Calculated properties

We ran r²SCAN + SOC on Ba3Sb2O6 (C2/m) and found that its magnitude of the valence-band spin splitting is 0.00 meV, its VB spin-splitting coefficient α is 0.00 eV Å, its conduction band spin-splitting energy is 0.00 meV and its linear spin-splitting coefficient of the conduction band is 0.00 eV Å.
We ran r²SCAN + SOC on WCaBa₂N₄ (Pbca, orthorhombic) and found that its magnitude of the valence-band spin splitting is 0.00 meV, its VB spin-splitting coefficient α is 0.00 eV Å, its conduction band spin-splitting energy is 0.00 meV and its linear spin-splitting coefficient of the conduction band is 0.00 eV Å.
We ran r²SCAN + SOC on C₅H₈N₂O₃ (P2₁, monoclinic) and found that its magnitude of the valence-band spin splitting is 0.00 meV and its conduction band spin-splitting energy is 0.00 meV.
When ordered K₀.₅Li₀.₅GaBr₄ (R-3, rhombohedral) is calculated with r²SCAN + SOC, the magnitude of the valence-band spin splitting is 0.00 meV, the VB spin-splitting coefficient α is 0.00 eV Å, the conduction band spin-splitting energy is 0.00 meV and the linear spin-splitting coefficient of the conduction band is 0.00 eV Å.
When C₁₁H₁₀Br₂O₂ (P-1, triclinic) is calculated with r²SCAN + SOC, the magnitude of the valence-band spin splitting is 0.00 meV, the VB spin-splitting coefficient α is 0.00 eV Å, the conduction band spin-splitting energy is 0.00 meV and the linear spin-splitting coefficient of the conduction band is 0.00 eV Å.
When K₆U₅O₂₃As₂ (P2₁/c, monoclinic) is calculated with r²SCAN + SOC, the magnitude of the valence-band spin splitting is 0.00 meV, the VB spin-splitting coefficient α is 0.00 eV Å, the conduction band spin-splitting energy is 0.00 meV and the linear spin-splitting coefficient of the conduction band is 0.00 eV Å.
When tricalcium tungstate (P2₁/c, monoclinic) is calculated with r²SCAN + SOC, the magnitude of the valence-band spin splitting is 0.00 meV, the VB spin-splitting coefficient α is 0.00 eV Å, the conduction band spin-splitting energy is 0.00 meV and the linear spin-splitting coefficient of the conduction band is 0.00 eV Å.
We ran r²SCAN + SOC on NaHgAs (Fddd) and found that its magnitude of the valence-band spin splitting is 0.00 meV, its VB spin-splitting coefficient α is 0.00 eV Å, its conduction band spin-splitting energy is 0.00 meV and its linear spin-splitting coefficient of the conduction band is 0.00 eV Å.
We ran r²SCAN + SOC on RbZnIBr2 (P21/m) and found that its magnitude of the valence-band spin splitting is 0.00 meV, its VB spin-splitting coefficient α is 0.00 eV Å, its conduction band spin-splitting energy is 0.00 meV and its linear spin-splitting coefficient of the conduction band is 0.00 eV Å.
When InYPbBr₆ (P-31c, trigonal) is calculated with r²SCAN + SOC, the magnitude of the valence-band spin splitting is 0.00 meV, the VB spin-splitting coefficient α is 0.00 eV Å, the conduction band spin-splitting energy is 0.00 meV and the linear spin-splitting coefficient of the conduction band is 0.00 eV Å.
When C8H7ClO (P212121) is calculated with r²SCAN + SOC, the magnitude of the valence-band spin splitting is 0.00 meV and the conduction band spin-splitting energy is 0.00 meV.
When Ag₆CaF₈ (R-3, rhombohedral) is calculated with r²SCAN + SOC, the magnitude of the valence-band spin splitting is 0.00 meV, the VB spin-splitting coefficient α is 0.00 eV Å, the conduction band spin-splitting energy is 0.00 meV and the linear spin-splitting coefficient of the conduction band is 0.00 eV Å.
We ran r²SCAN + SOC on antimony phosphate (Pnma, orthorhombic) and found that its magnitude of the valence-band spin splitting is 0.00 meV, its VB spin-splitting coefficient α is 0.00 eV Å, its conduction band spin-splitting energy is 0.00 meV and its linear spin-splitting coefficient of the conduction band is 0.00 eV Å.
When La₃Si₂O₈F (C2/c, monoclinic) is calculated with r²SCAN + SOC, the magnitude of the valence-band spin splitting is 0.00 meV, the VB spin-splitting coefficient α is 0.00 eV Å, the conduction band spin-splitting energy is 0.00 meV and the linear spin-splitting coefficient of the conduction band is 0.00 eV Å.
When K2CuGeBr5 (Cmc21) is calculated with r²SCAN + SOC, the magnitude of the valence-band spin splitting is 32 meV, the VB spin-splitting coefficient α is 0.37 eV Å and the conduction band spin-splitting energy is 0.00 meV.
When KLuC₂O₆ (C2/c, monoclinic) is calculated with r²SCAN + SOC, the magnitude of the valence-band spin splitting is 0.00 meV, the VB spin-splitting coefficient α is 0.00 eV Å, the conduction band spin-splitting energy is 0.00 meV and the linear spin-splitting coefficient of the conduction band is 0.00 eV Å.